Simulation summary

compound & method & remark & result \\
\hline
crystalline Ta3WN4 on amorphous HfO2 & r²SCAN & a learned potential made the glass & vacuum work function of the separated metal slab 4.841 eV; rigid work of separation 1.618 J/m^2 \\
crystalline AuNi on amorphous ZrO2 with 2 O/nm² between them & r²SCAN & a learned potential made the glass; this method failed its lab check & effective workfunction Φ$_{eff}$ 5.230 eV \\
chalcopyrite MgGeP$_{2}$(001)/tetragonal CdGeAs$_{2}$(100) stack & HSE06 & not checked against measurements & VBO (MgGeP$_{2}$ relative to CdGeAs$_{2}$) -0.68 eV; CBO (MgGeP$_{2}$ relative to CdGeAs$_{2}$) 0.95 eV \\
cubic Fe$_{4}$N(110) on a tetragonal MoSi$_{2}$(001) substrate & r²SCAN+rVV10 & - & work of separation (WoS) 3.90 J/m^2; minimum atom–atom distance between film and substrate 2.27 Å; contact potential difference -0.52 eV \\